## α-cristobalite SiO2(101) surface with 4.9 single silanol groups per nm², those unreacted O-H bonds that were held in place (4 per cell) around the step O-Ru(C5H5)* + H2O → O-Ru(OH)* + CpH (earlier: RuCp2 binds at O-H and loses Cp as CpH), simulation cell of 1.6 nm²
finite-field PBEsol results
remark: not checked against measurements; each bond is taken as a local mode
total IR absorption intensity of these bonds' stretches in the step's initial state (E-field along the surface normal): 20 km/mol